{"compound": "K₂Fe₂AlGaH₁₂", "space_group": "C2, no. 5", "system": "+1.5% biaxial strain in the (001) plane", "method": "hybrid DFT (HSE06)", "calculated direct band gap [eV]": 3.527}
{"compound": "Fe₂RuMn₃Ni₂ intermetallic", "space_group": "R3m, no. 160", "method": "DFT (PBEsol)", "remark": "doubtful", "cell volume per atom [Å³ per atom]": 11}
{"compound": "MgZn₃S₃Te", "space_group": "P3m1, no. 156", "method": "hybrid DFT (HSE06)", "calculated band gap Eg [eV]": 1.3}
{"compound": "Ti₂CrIr₂NiAl₂", "space_group": "P4̄m2, no. 115", "system": "on the lattice of Ti2CrIr2NiGa2", "method": "BEEF-vdW", "calculated band gap Eg [eV]": 0.0}
{"compound": "Cs₃OsS₄ (cesium osmium sulfide)", "space_group": "I4/mmm, no. 139", "method": "LAK", "remark": "doubtful: it includes the strain energy of another functional's geometry", "formation enthalpy [eV/atom]": -0.8}
{"compound": "Ac₂NOCl", "space_group": "P3m1, no. 156", "method": "SG4", "bulk modulus B0 [GPa]": 64}
{"compound": "NbMo3", "space_group": "Immm", "method": "DFT (PBEsol)", "Debye temperature from elastic constants [K]": 445.3}
{"compound": "ScInAlN₃ (scandium indium aluminum nitride)", "space_group": "P3m1, no. 156", "system": "+1.2% uniaxial strain along [0001]", "method": "DFT (r2SCAN)", "cell volume per atom [Å³ per atom]": 14}
{"compound": "C₇H₆N₂", "space_group": "P2₁, no. 4", "system": "at 2 GPa", "method": "HSE06+D3", "longest N–X distance (X = first-shell neighbor) [angstrom]": 1.343, "ΔV/V0 [%]": -11.12}
{"compound": "Ag6Pd", "space_group": "R-3", "method": "GFN1-xTB (tight binding)", "remark": "without LO-TO splitting", "top zone-centre optical mode [1/cm]": 158}
{"compound": "RbKBrI", "space_group": "P4/mmm, no. 123", "system": "-0.8% biaxial strain in the (110) plane", "method": "DFT (PBEsol)", "strain component in the direction normal to (110) [%]": 0.190}
{"compound": "silicon monoselenide (SiSe)", "space_group": "Cmc2₁, no. 36", "method": "rev-vdW-DF2", "calculated direct band gap [eV]": 0.749}
{"compound": "HfZr2PtAu2Al3", "space_group": "Amm2", "system": "-4.5% biaxial strain in the (001) plane", "method": "DFT (LDA)", "average DOS within approximately ±0.2 eV of the Fermi level [states/eV per atom]": 0.374}
{"compound": "ordered Al₀.₅Ga₀.₅", "space_group": "Pm3̄m, no. 221", "method": "DFT (r2SCAN)", "ρ [g/cc]": 4.747, "mean nearest-neighbor separation [angstrom]": 2.801, "unit-cell edge length a [angstrom]": 3.234, "min. NN distance for Ga [angstrom]": 2.801}
{"compound": "CaCu2ZnO4", "space_group": "Pmmm", "method": "DFT (LDA)", "average DOS within approximately ±0.2 eV of the Fermi level [states/eV per atom]": 0.444}
{"compound": "Heusler MnCo2Si", "space_group": "Fm-3m", "method": "DFT (LDA)", "magnetization M [μ_B/atom]": 1.2, "experiment": "saturation moment per atom = 1.27 μB (ground state)"}